Simulation summary

Pb4Se3Te (P4/mmm), (110) surface, 15.5 Å film | HSE06 | theoretical bandgap 1.0 eV
Y₅Ag (P4/mmm, tetragonal), (110) surface, 10.0 Å thick | HISS | theoretical bandgap 0.0 eV
Co₃Pt₃Ni₂ (Immm, orthorhombic), (100) surface, 9.1 Å thick | HSE06 | theoretical bandgap 0.0 eV
InAl₃P₃Sb (R3m, rhombohedral), (112̄0) surface, 8.1 Å thick | HSE06 | theoretical bandgap 1.6 eV
HfPd₈Al₂ (Immm, orthorhombic), (010) surface, 10.3 Å thick | r2SCAN+SOC | theoretical bandgap 0.0 eV
Ga₄GeSb₂Te (I4̄2m, tetragonal), (100) surface, 9.0 Å thick | HSE06 | theoretical bandgap 0.5 eV
ordered InP₀.₅As₀.₅ (Cm, monoclinic) | r2SCAN | theoretical bandgap 0.5 eV
Rh₃CoGa₄ (P4/mmm, tetragonal) | PBEsol+SOC | theoretical bandgap 0.0 eV